PET-MAD-S 1.6 (machine-learned potential) predicts that tetragonal GaPdNb (I4mm) has a ΔE_f of -0.4 eV atom⁻¹.
LDA gives tetragonal Al5Sc4Mg(110) surface (P4/mmm) (thickness t = 4.5 Å) a work function Φ of 3.6 eV.
r2SCAN gives tetragonal Zn4NiMg5(110) surface (P4/mmm) (thickness t = 4.5 Å) a ⟨d_NN⟩ of 2.695 angstrom.
PBEsol gives tetragonal HfNi2Ge2(100) surface (I4/mmm) (thickness t = 5.7 Å) a surface formation energy of 2.0 J/m^2.
r2SCAN+rVV10 predicts that hexagonal HNiOCl (P63mc) has a maximum site-projected spin moment of 1.654 μB.
HSE06 gives orthorhombic ZnTiZr4 (Cmmm) (remark: doubtful: it includes the strain energy of another functional's geometry) a ΔE_f of 0.0 eV atom⁻¹.
r2SCAN+D3(BJ)-ATM gives tetragonal TaGaO4 (I41md) a ΔE_f of -2.7 eV atom⁻¹.
optB88-vdW predicts that In substituting for Ga in LaPd4Ga (Cmmm) (1 in 6) has a D(E) averaged from about 0.4 eV below to about 0.4 eV above E_F of 0.356 states/eV per atom.
r2SCAN+rVV10 gives rhombohedral Bi2Sn4P(10-11) surface (R-3m) (thickness t = 11.0 Å) (remark: doubtful: it includes the strain energy of another functional's geometry) a surface formation energy of 0.6 J/m^2.
r2SCAN+D3(BJ)-ATM predicts that a neutral tin self-interstitial in tetragonal ordered Sn0.25Ge0.5Si0.25Se2 (P-4) (48-atom cell, chemical potentials of the pure elements) has an E_f of 1.0 eV.
HISS gives In substituting for Au in Sr2Pt3AuGe4 (P-4m2) (1 in 4) a D(E) averaged from about 0.4 eV below to about 0.4 eV above E_F of 0.318 states/eV per atom.
r2SCAN predicts that a nickel-for-niobium substitution in A15 Nb3Ge (sublattice concentration 1/24) has a length of lattice vector a of 5.124 angstrom, an average nearest-neighbor distance at the 14-coordinate dopant site of 2.974 angstrom and a relative change in volume per atom of -1.306 %.
r2SCAN gives an iron-for-manganese substitution (site 1 of 2) in triclinic MnZnSiO5 (P-1) (sublattice concentration 1/4) (remark: not the ground state) a substitution energy of 2.0 eV.
PBEsol predicts that the (100) surface of Na2CN2 (C2/m) (9.5 Å film) has an ionization energy of 4.2 eV.
HSEsol+SOC predicts that the (100) surface of LaZnAl (Imm2) (4.6 Å film) has a calculated bandgap energy of 0.0 eV.
PBEsol predicts that the (010) surface of Mg2GaGe (P21/m) (4.0 Å film) has a calculated bandgap energy of 0.0 eV.